DFT results

Calculations on Y2Ge2Te5 (P-3m1) (P-3m1 order with 43% unlike pairs) with rVV10 yield an energy relative to the P-3m1 order with 29% unlike pairs of 15.70 meV/atom. With PET-MAD-S 1.6 (machine-learned potential), we obtain for trigonal Ge₂Au₂Te₅ (P3m1) (ordered, space group P3m1, 43% unlike pairs) an energy relative to the P-3m1 order with 29% unlike pairs of 14.42 meV/atom.